G₀W₀@r²SCAN predicts that ordered GeTe<sub>0.25</sub>Se<sub>0.75</sub> (Pmn2<sub>1</sub>) has a calculated G0W0 band gap of 0.82 eV.